Computed values

silver grain-boundary diffusion along the CSL Σ5 (210)[001] symmetric tilt boundary in face-centred cubic copper | DFT (PBEsol) (remark: the same calculation in r2SCAN missed its lab check) | activation energy for diffusion along [001] (including any defect formation energy) 1.26 eV | activation energy for diffusion along [1-20] (including any defect formation energy) 1.26 eV | minimum activation energy over directions, referenced to bulk diffusion -0.66 eV | ΔQ + E_seg for the direction of lowest activation energy, with ΔQ = Qgb − Q_bulk -1.22 eV